{"compound": "Ba2Mg4SbAsBi2", "space_group": "Cm", "method": "GAM", "formation energy referenced to the P3m1 phases of BaMg2SbBi and BaMg2AsBi [meV atom⁻¹]": 3.181}